{"compound": "GeCSi6", "space_group": "Cm", "method": "SevenNet-l3i5 (machine-learned potential)", "energy of mixing from GeSi3 and CSi3 in the Cm structure [meV/atom]": 116.8}